DFT results

| Formula | Case | Theory | Remark | Result |
|---|---|---|---|---|
| initially bare Si(100), with buckled dimers (p(2×2)), then modified (added Cl: 13.5 per nm²) | recoil ejection of Cl from the surface, kick along the outward normal to the Cl atom, which has 1 Cl-Si bond to the surface and is outermost, 1.18 nm² cell at 0 K, one trajectory after a recoil of 5.748 eV | r2SCAN molecular dynamics | - | site-projected magnetic moment of the Cl (atomic spheres) at 9.63 fs 0.00 μB; site-projected magnetic moment of the Cl (atomic spheres) at 21.14 fs 0.00 μB; site-projected magnetic moment of the Cl (atomic spheres) at 35.3 fs 0.00 μB; site-projected magnetic moment of the Cl (atomic spheres) at 50.11 fs 0.00 μB; site-projected magnetic moment of the Cl (atomic spheres) at 72.48 fs 0.47 μB; site-projected magnetic moment of the Cl (atomic spheres) at 104.28 fs 0.54 μB |
| initially bare TiN(100), then modified (N replaced by 3 Cl: 2.8 per nm²) | recoil ejection of Cl from the surface, kick along the outward normal to the Cl atom, which has 2 Cl-Ti bonds to the surface and is outermost, 0.71 nm² cell at 0 K, one trajectory after a recoil of 6.832 eV | r2SCAN molecular dynamics | the fragment may still share charge with the slab where its flight was stopped | site-projected magnetic moment of the Cl (atomic spheres) at 75.65 fs 0.19 μB; site-projected magnetic moment of the Cl (atomic spheres) at 93.2 fs 0.25 μB; site-projected magnetic moment of the Cl (atomic spheres) at 109.17 fs 0.29 μB |